Computed values

| formula | system | theory | remark | result |
|---|---|---|---|---|
| In-Ga-Zn oxide (amorphous, 5:1:3 metal atomic ratio) | O atom (bonded to 4 In; 3.93 Å from the defect) at interstitial H (charge -1; as a hydroxyl; nearest metals Zn at 2.4 Å, Zn at 2.5 Å, In at 2.5 Å, In at 2.9 Å and In at 3.3 Å) | r2SCAN | not checked against measurements; a learned potential made the glass; it may ionize in a larger cell; metals trap two of the electrons, and in HSE06 such forms are almost never as stable as charge +1; includes a lasting rearrangement of the glass; without the cell's charged background, about 0.2 eV higher per unit of positive charge; with the core hole its sign may differ | O 1s BE shift (initial state only) vs. mean O BE of the defect-free film 0.10 eV; change in the atom's initial-state O 1s binding energy on introducing the defect 0.12 eV |
| dicobalt hexacarbonyl tert-butylacetylene adsorbed on Ru(0001), with a quarter layer of O in hcp hollows (2×2) | coverage 0.57 × 10¹⁴ cm⁻², molecular state | r²SCAN+rVV10 | partly dissociated, with a bond stretched by over 18%; at best metastable, as a reacted form is lower in r2SCAN+rVV10; a bond of the surface opens | deformation energy of the surface 3.44 eV; energy cost of distorting the adsorbate from its free geometry to its adsorbed geometry 7.57 eV; adsorbate-slab interaction energy, excluding deformation energies -14.83 eV; nonlocal dispersion contribution to the adsorption energy -1.69 eV |